First-principles data

compound; space group; case; theory; fraction of bulk bonds broken in the ideal cut (bond cutoff 3.1 Å) [%]; undercoordinated atom fraction (as cut, before relaxation) [%]
RuAl; Pm-3m; free-standing 0.8 nm diameter [110] nanowire, 16 atoms per repeat, as Al8Ru8; r2SCAN; 34; 88